DFT results

We ran DFT (r2SCAN) on a neutral vacant Nb site (VNb) in Sr7Nb6O21 (R-3, #148) (6c site (0, 0, 0.31), under Nb-rich conditions) and found that its unrelaxed formation energy is 8.24 eV.
We ran DFT (r2SCAN) on a neutral Al vacancy in TiCr2AlC2 (P63/mmc) (Al-rich) and found that its unrelaxed formation energy is 2.85 eV and its change of net moment is 0.7 μB.